DFT results

Task: estimate the r2SCAN+rVV10 result for an unsupported 8-cation-layer (001) slab cleaved from ferroelectric o-Hf0.5Zr0.5O2 (Pca21) (polar axis: c, cation order: alternating Hf/Zr planes, substitution: 2 F for one O, substitutions per face: 2 per 26 Å² cell, face labels: by as-cut polarization) (remark: not checked against measurements; the film left that phase as it relaxed, and what it became depends on the search).
Answer: average nearest-neighbour bond length in cation plane 7 starting from the polarisation's positive face 2.121 Å and average nearest-neighbour bond length in cation plane 8 starting from the polarisation's positive face 2.086 Å